Calculated properties

Within r2SCAN+rVV10, the band of the wag of CH2 bonded to C and N (mixed with the umbrella of CH3 bonded to C; 3 modes per cell) at the reacting site after the step Hf(NEtMe)4 → Hf(NEtMe)3* + NEtMe* on p(2×2) buckled-dimer reconstruction of clean Si(100) (1.2 nm² cell) (remark: the product may have lower forms) is found to have a harmonic freq. (intensity-weighted avg.) of 1376 cm^-1 and a ν̃_harm with H replaced by ²H of 1128 cm^-1.